Simulation summary

Task: estimate the r2SCAN+rVV10 result for a neutral Se-site vacancy (site 1 of 4) in Mg2Pb5Se7 (P-1) (28-atom host supercell).
Answer: computed largest energy gap near the Fermi level 0.568 eV and computed occupied-unoccupied gap 0.568 eV